Simulation summary

the gas-phase dissociative ionization e⁻ + PhCN → C7H4N (SMILES N#Cc1[c]cccc1) + H⁺ + 2 e⁻, parent molecule: benzonitrile by PBE0-D3(BJ)//ωB97X-D3(BJ) => 0 K thermochemical threshold energy 18.35 eV
gas-phase dissociative ionization e⁻ + AlMe2(SiH3) → AlMe(SiH3) + CH3⁺ + 2 e⁻ by CCSD(T)//ωB97X-D3(BJ) (remark: not checked against measurements) => 0 K thermochemical threshold energy 13.26 eV